Computed values

We ran rev-vdW-DF2 on IrF4 adsorbed on Al/Ir-terminated IrAl(110) and found that its zero-point energy change on adsorption is 0.02 eV, its net Bader charge on the adsorbate is -2.05 e, its work function change on adsorption (one adsorbate per 1.02 nm²) is 0.20 eV and its highest harmonic wavenumber of the adsorbate is 429 cm-1.
We ran ωB97X-D3(BJ) on gaseous In(Me-amd)⁺ (doublet, cation of: (N,N'-dimethylacetamidinato)indium) and found that its In-N distance (center to ligand) is 2.585 Å and its N-In-N angle is 50 degrees.
When a two-atom system of uncharged Be and Ba in free space (lowest electronic state found, spin-unrestricted) is calculated with scalar-relativistic r2SCAN, the expectation value of S² (2.6 Å apart) is 2.08.
When the gas-phase reaction TiCp2Me2 + H2 → TiCp2HMe + CH4 is calculated with r2SCAN-D4//ωB97M-V (remark: not checked against measurements), the activation enthalpy at 298 K (one step, from separated reactants) is 84.0 kJ/mol.
When monoclinic (P21/c) HfO2 with Al on 3.12% of the cation sites, Sc on 3.12% of the cation sites and compensating vacancies on 1.56% of the O sites (stress-free, one quasi-random Hf30AlScO63 cell) is calculated with HSE06 on r2SCAN+rVV10 geometries (remark: not checked against measurements), the computed band gap (counting any defect levels) is 5.5 eV.
We ran r2SCAN+rVV10 on the reaction HfCl4 → HfCl3* + Cl* at a full inhibitor layer of CF3COOH (bound by CF3COOH → C2O2F3* + ½ H2; 6.1 per nm²), less one molecule per cell, on bare copper(111) (1.48 nm² cell) (remark: not checked against measurements; the inhibitors move aside, over an unknown barrier) and found that its reaction energy (from the separated reactants to the adsorbed products) is -1.55 eV.
When a Ga atom (bonded to 4 O; 1.84 Å from the defect) at an O vacancy (charge +2; the missing O was bonded to 2 Ga and 2 Zn; nearest metals Ga at 1.8 Å, Zn at 2.3 Å, Zn at 2.6 Å, Ga at 2.6 Å and Zn at 3.0 Å) in amorphous Ga-Zn mixed oxide with a molar Ga-to-Zn ratio of 2:1 is calculated with LAK on r2SCAN geometries (remark: such values missed their lab check; a learned potential made the glass; includes a lasting rearrangement of the glass), the quadrupole coupling C_Q of ⁷¹Ga is -16.6 MHz.
When the S-decorated Σ3(110) twist GB in bcc-Mo (1.19 solute atoms per nm²) is calculated with r2SCAN (remark: this method missed its lab check), the segregation energy from its most stable site in bulk Mo (negative if bound) (most stable site) is -0.63 eV.